{"formula": "Li3SSbSe3", "sg": "Cm", "xc": "vdW-DF3-opt2", "heat of formation [eV atom⁻¹]": -0.81}
{"formula": "Mg2Hg2Se3Te", "sg": "R3m", "case": "+2% biaxial strain in the (11-20) plane", "xc": "DFT (r2SCAN)", "unit-cell parameter a [Å]": 4.435, "c lattice constant [Å]": 43.39, "crystal density [g/cc]": 5.597, "nearest-neighbor distance averaged over all atoms [Å]": 2.649, "shortest bond length from Se to its first coordination sphere [Å]": 2.601, "first-shell Se bond distance (max.) [Å]": 2.715}